Simulation summary

r²SCAN run on KRbBr2F2 (space group I4mm, no. 107) finished: orientationally averaged electronic relative permittivity εr,∞ = 2.677, isotropically averaged refractive index n(λ → ∞) = 1.636, birefringence Δn (ne − no) = 0.407